Computed values

## CaV4O8 (Cm, no. 8)
r2SCAN+U results
B_0: 65 GPa

## Pt6Cu2Zn (P-31m)
r2SCAN results
B_0: 231 GPa

## Cs3RbPtTe (Pmn2_1, no. 31)
r2SCAN+rVV10 results
B_0: 15 GPa

## Zr5ZnSb2 (I4/mcm, no. 140)
r2SCAN results
B_0: 117 GPa

## LiScCuAl (F-43m, no. 216)
r2SCAN results
B_0: 86 GPa

## Pd2VO6 (P42/mnm)
r2SCAN results
B_0: 233 GPa

## Sc5Hf6N12 (Cmcm)
r2SCAN results
B_0: 231 GPa

## ThCo3 (R-3m, no. 166)
r2SCAN results
B_0: 105 GPa

## Os2VGe (Fm-3m, no. 225)
r2SCAN+rVV10 results
B_0: 299 GPa

## Cu24Al7Sb (Amm2, no. 38)
r2SCAN results
B_0: 145 GPa

## TaGa2Al (I-4m2)
r2SCAN+rVV10 results
B_0: 149 GPa

## DyRh2Ge2 (I4/mmm, no. 139)
r2SCAN results
B_0: 148 GPa

## LuO(OH) (lutetium oxyhydroxide) (P2_1/m, no. 11)
r2SCAN results
B_0: 127 GPa

## YAlO3 (Pnma)
r2SCAN results
B_0: 210 GPa
expt.: bulk modulus = 192 GPa (GdFeO3-type perovskite, isothermal, from high-pressure compression)

## Cr4ZrN5 (P6_3/mmc, no. 194)
r2SCAN results
B_0: 265 GPa

## Na3ScGe2Se6 (C2, no. 5)
r2SCAN+rVV10 results
B_0: 30 GPa

## NbMo3O11 (P2_1/m, no. 11)
r2SCAN+U+rVV10 results
B_0: 54 GPa

## Mg8Ta3NbN12 (P1, no. 1)
r2SCAN results
B_0: 176 GPa

## Ni3Ge2Si (P2_1/c, no. 14)
r2SCAN results
B_0: 159 GPa

## Sr4InO5 (I4, no. 79)
r2SCAN results
B_0: 90 GPa

## Tl2InSe3 (Ibam, no. 72)
r2SCAN+rVV10 results
B_0: 32 GPa

## RbAg2I3 (Pnma, no. 62)
r2SCAN+rVV10 results
B_0: 14 GPa

## Sr2La2As3 (R-3m, no. 166)
r2SCAN+rVV10 results
B_0: 29 GPa

## Cs2RbCuWTeS4 (P2_1/m, no. 11)
PBEsol results
B_0: 12 GPa

## AlSe (R3m)
r2SCAN+rVV10 results
B_0: 31 GPa

## Sc3Se4 (Cmmm, no. 65)
r2SCAN results
B_0: 66 GPa

## Al23O7 (P3m1, no. 156)
r2SCAN+rVV10 results
B_0: 119 GPa

## CsLa8Au2Sn2As5Te2 (R-3m)
r2SCAN+rVV10 results
B_0: 60 GPa

## CsIn2Te4 (P-1, no. 2)
r2SCAN+rVV10 results
B_0: 14 GPa

## Nd3InB24 (Im-3m, no. 229)
r2SCAN results
B_0: 170 GPa

## HfSi3S8 (P2_1, no. 4)
r2SCAN+rVV10 results
B_0: 21 GPa

## BaMgGeO4 (P6_3, no. 173)
r2SCAN results
B_0: 69 GPa